Calculated properties

compound & symmetry & theory & K$_0$ [GPa] \\
\hline
Ba$_2$TaSnO$_6$ & P4/mmm, no. 123 & MACE-MPA-0 (machine-learned potential) & 99 \\
AgTlGeF$_6$ & F-43m, no. 216 & PET-MAD-S 1.6 (machine-learned potential) & 49 \\
Pt9AuSn2 & P4/mmm & PET-OMat-S (machine-learned potential) & 196 \\
Ti$_3$Rh$_2$NiGa$_2$Al & Amm2, no. 38 & SevenNet-0 (machine-learned potential) & 140 \\
Sc$_3$Ag$_3$VSe$_8$ & R-3m, no. 166 & PET-OMat-S (machine-learned potential) & 52 \\
GaBN$_2$ & P-4m2, no. 115 & MACE-MPA-0 (machine-learned potential) & 234 \\
Ga$_4$AlPN$_6$ & R3, no. 146 & PBEsol & 172 \\
CsTlCu$_2$Cl$_4$ & I222, no. 23 & PET-MAD-S 1.6+D3(BJ) (machine-learned potential) & 14 \\